DFT results

Ga2TaSbO8 [Cmmm] was studied in DFT (r2SCAN), where its vibrational contribution to the free energy at 50 K equals 72 meV/atom, its vibrational contribution to the free energy at 100 K equals 71 meV/atom, its vibrational contribution to the free energy at 200 K equals 63 meV/atom, its vibrational contribution to the free energy at 298 K equals 49 meV/atom, its vibrational contribution to the free energy at 600 K equals -30 meV/atom and its vibrational contribution to the free energy at 1000 K equals -190 meV/atom.
Electrons in SiAsSe3 [R-3] was studied in r2SCAN+SOC, where its Seebeck coefficient α for a doping density of 1e+18/cm³ at 900 K equals -718 uV/K, its Seebeck coefficient α for a doping density of 1e+19/cm³ at 900 K equals -524 uV/K, its Seebeck coefficient α for a doping density of 1e+20/cm³ at 900 K equals -327 uV/K and its Seebeck coefficient α for a doping density of 1e+21/cm³ at 900 K equals -143 uV/K.